Calculated properties

[r²SCAN] trigonal CoCu (space group P3m1, no. 156), substitutional Fe on the Co site (site 5 of 7), x_Fe = 4.76%: DOS near EF (about ±0.4 eV) = 0.571 states/eV per atom, spin polarization near EF = -51.77 %, net μ_spin per cell = 38.02 μ_B, highest spin moment of any atom = 2.827 μ_B
[PBEsol] TiRh2Pd (space group P4/mmm): atomic volume = 13.9 Å3/atom